| Compound | Space group | Case | Theory | Remark | Result |
|---|---|---|---|---|---|
| EtCOOH adsorbed on bare RuAl(110) | - | coverage 1.00 per nm², intact | r²SCAN+rVV10 | this method missed its lab check | E_ads (negative for stable adsorption) -1.11 eV |
| gas-phase ion-pair formation e⁻ + iPr-amd → CH3CNCH(CH3)2⁺ + NiPr⁻ + e⁻ | - | parent molecule: the neutral radical of the N,N'-diisopropylacetamidinato ligand | r²SCAN-D4//ωB97X-D3(BJ) | not checked against measurements | thermochemical onset at 0 K 8.58 eV |
| dissociative electron attachment to gas-phase SiFClBr2 yielding F⁻ and SiClBr2 | - | - | CCSD(T)//ωB97X-D3(BJ) | not checked against measurements | thermochemical onset at 0 K 3.18 eV |
| AlBrI2(a) → AlI2(a) + Br(a) on the Al-terminated (110) face of Al3Ti | - | - | rev-vdW-DF2 | this method missed its lab check | activation energy from the adsorbed reactant 0.09 eV; energy of the activated complex relative to the reactant in the gas phase -2.28 eV |
| Hf0.5Zr0.5O2 (polar orthorhombic Pca2₁) doped with Be on 3.12% of the cation sublattice and charge-balanced by vacancies on 1.56% of O sites | - | (001) thin film under 0% epitaxial strain, equal biaxial, one Zr16Hf15BeO63 SQS supercell, single-domain, Cartesian 1 along the longest lattice vector of the polar cell, 3 along +P with fluorite as the zero of polarization | r²SCAN+rVV10 | not checked against measurements | elastic constant C44 87 GPa; elastic constant C55 81 GPa; elastic constant C66 117 GPa |
| amorphous In-Ga-Zn-O (In:Ga:Zn = 3:2:1) | - | O atom (neighbours Ga at 1.84 Å (which has 4 O), In at 2.15 Å (6 O), In at 2.22 Å (4 O); 5.13 Å from the defect) at an O vacancy (charge +1; the missing O was bonded to 1 In, 1 Ga and 1 Zn; nearest metals Zn at 2.1 Å, In at 2.4 Å, Ga at 2.4 Å, Ga at 2.6 Å and Zn at 3.2 Å) | HSE06 on r²SCAN geometries | a learned potential made the glass; this form is never the stable one in HSE06 | l = 0 component of the spin population in the atom's PAW augmentation sphere 0.005 electrons; np↑ − np↓ within the atomic PAW sphere 0.075 electrons |
| substrate-free HfO2 film 4 cation layers thick, cut parallel to the (010) plane of the antipolar Pbca crystal | - | indices based on a 10.0 × 5.2 × 5.0 Å unit cell, bare surfaces | r²SCAN+rVV10 | not checked against measurements; it may have no barrier to the lower form; only metastable | ⟨M–O⟩ bond length of 2-coordinated surface O atoms 1.95 Å; average Bader charge of 2-fold coordinated surface O -1.21 e; ⟨M–O⟩ bond length of 3-coordinated surface O atoms 2.08 Å; average Bader charge of 3-fold coordinated surface O -1.32 e; ⟨M–O⟩ bond length of 4-coordinated surface O atoms 2.24 Å; average Bader charge of 4-fold coordinated surface O -1.37 e |
| C at the Σ13 (510)[001] symmetric tilt grain boundary in fcc Cu | - | substituting on the most compressed Cu site, one solute atom per 0.98 nm² | r2SCAN meta-GGA | this method missed its lab check | segregation energy from interstitial solution in bulk copper (negative when the solute is bound) -0.32 eV |
| the Σ5 (310)[001] symmetric tilt grain boundary in bcc Mo | - | pulled along its normal at 0 K with the lateral lattice held, 26-site bicrystal 3.2 Å across at its narrowest with boundaries 13 Å apart, 450 eV cutoff, strain counted from the clean bicrystal's length | r2SCAN meta-GGA | not fully relaxed | radius of the largest empty sphere between nuclei at 15% strain 3.0 Å; largest lateral slip between neighbouring atoms (at 15% strain) 1.1 Å |
| isolated system of one neutral calcium atom and one neutral scandium atom | - | lowest electronic state found, unrestricted calculation | scalar-relativistic r²SCAN | - | expectation value of S² at a separation of 0.5 Å 0.76; expectation value of S² at a separation of 0.6 Å 0.75; expectation value of S² at a separation of 0.7 Å 0.75; expectation value of S² at a separation of 0.8 Å 3.75; expectation value of S² at a separation of 0.9 Å 3.75; expectation value of S² at a separation of 1 Å 8.75 |
| gaseous H2S | - | name: hydrogen sulfide | B2GP-PLYP-D3(BJ)//ωB97X-D3(BJ) | not checked against measurements | adiabatic ionization energy (AIE) 10.29 eV |
| Si(111) with one F on each top Si atom | - | etch step (*Si)3Si• + CCl4(g) → (*Si)3SiCl + CCl3(g) (the dangling bond taking Cl from CCl4), simulation cell with a 1.15 nm² cross-section parallel to the surface | r²SCAN+rVV10 | not checked against measurements | binding energy of the reactant on the surface before reaction (negative if bound) -0.47 eV; ΔE_rxn (separated reactants → separated products) -1.39 eV; energy change from the separated reactants to the products as adsorbed, desorption not included -1.65 eV; energy of the desorbed gaseous product relative to its adsorbed state 0.27 eV |
| pristine p(2×2)-reconstructed Ge(100) with buckled dimers | - | C atom (in C2H6N; bonded to 3 H and N; one of 2 alike) of the adsorbed product of the step SiMe3(NMe2) → SiMe3* + NMe2*, adsorbed at an areal density of 0.78/nm² | PBEsol ΔSCF on r²SCAN+rVV10 geometries | its lab check passed, but had no case like this; the product may have lower forms | C 1s core ionization energy (relative to the vacuum level of the surface with no adsorbate, calibrated using one experimental peak) 289.77 eV |
| sinoite (Si2N2O) | - | defect pair of a H interstitial defect and B replacing Si, spin-1/2 center with charge +1 and roughly C1 symmetry | DD-PBE0 on HSE06 geometries | - | spin population summed over all B atoms -0.01 electrons; spin population summed over all H atoms 0.00 electrons; spin population summed over all N atoms 0.94 electrons; spin population summed over all O atoms 0.07 electrons; spin population summed over all Si atoms 0.00 electrons |
| orthorhombic Y3Cu4Ge4 | Immm | r2SCAN-relaxed structure, a < b < c | r2SCAN meta-GGA | - | specific Sharvin conductance, (001) plane 0.184 ×10¹⁵ S/m²; specific Sharvin conductance, (100) plane 0.292 ×10¹⁵ S/m²; specific Sharvin conductance, (010) plane 0.219 ×10¹⁵ S/m²; specific Sharvin conductance, (110) plane 0.289 ×10¹⁵ S/m²; specific Sharvin conductance, (101) plane 0.289 ×10¹⁵ S/m²; specific Sharvin conductance, (011) plane 0.223 ×10¹⁵ S/m² |
| clean AlN(10-10) | - | reaction H2O(g) → OH* + H* (dissociative adsorption; OH goes to the Al atom and H to the N atom) at two top atoms that surface each other across a trough (bare Al and bare N), 1.23 nm² cell | ωB97M-V//r²SCAN+rVV10 | not checked against measurements | E_rxn (product vs. separated reactants) -2.82 eV |
| 1L-GeS in the SnS-type phase | - | biaxial strain ε = +1%, relaxation started from a polar configuration | PBEsol with spin-orbit coupling | not checked against measurements | valence band maximum relative to the vacuum above (at 0.75 of the way from Γ to X) -4.759 eV; E_CBM(0.80 Γ→Y) − E_vac (top side) -3.382 eV |
| Ge-doped monoclinic (P21/c) ZrO2 with 6.25% of the cation sites substituted, the dopants filling adjacent cation planes in turn, normal to the polar phase's c axis | - | Zr30Ge2O64 supercell, zero stress | HSE06 hybrid DFT | not checked against measurements | calculated band gap (counting any defect levels) 5.28 eV |
| zinc-blende GaP | F-43m | O interstitial defect | DD-RSH-CAM | a charge may not be stable; a lower state may be missing; this method missed its lab check | transition level (0/-2) above Ev 2.09 eV; transition level (0/-2) below Ec 0.23 eV |
| interstitial N in the Ru(0001) subsurface | - | nitrogen overlayer of 10.5 atoms/nm² (6 per cell), most loosely bound atom at its most stable interstitial site within a depth of 2.15 Å, others left adsorbed | rev-vdW-DF2 | this method missed its lab check on pure metals; reference state: metastable, as a structure with two adatoms bonded lies lower | relative energy vs. surface N 0.51 eV |
| amorphous In-Zn oxide (In:Zn = 1:3) | - | Zn atom (bonded to 3 O and 1 H; to 4 O without the defect; 1.65 Å from the defect) at an O vacancy holding two H (charge 0; as two H on metals; the missing O was bonded to 1 In and 3 Zn; nearest metals Zn at 2.1 Å, Zn at 2.1 Å, Zn at 2.3 Å, In at 2.3 Å and Zn at 3.2 Å) | LAK on r²SCAN geometries | such values missed their lab check; a learned potential made the glass | ⁶⁷Zn quadrupole coupling C_Q (eQV_zz/h) 11.5 MHz |
| gas-phase dissociative electron attachment e⁻ + 1-C4H8 → C2H5 + C2H3⁻ | - | parent molecule: 1-butene | ωB97M-V//ωB97X-D3(BJ) | not checked against measurements | thermochemical onset at 0 K 3.54 eV |
| intermediate of the gas-phase ligand exchange Al(N(CH3)2)3 + BH3 → AlH(N(CH3)2)2 + BH2N(CH3)2 | - | singlet state, after bond formation but before bond cleavage | PW6B95-D3(BJ)//ωB97X-D3(BJ) | not checked against measurements | enthalpy change from the free reactants at 298 K -184.4 kJ mol⁻¹ |
| gaseous ZrCl(NH2)3 | - | name: triamidochlorozirconium | ωB97M-V//ωB97X-D3(BJ) | - | E(cation, optimized) − E(cation, neutral geometry) -0.95 eV |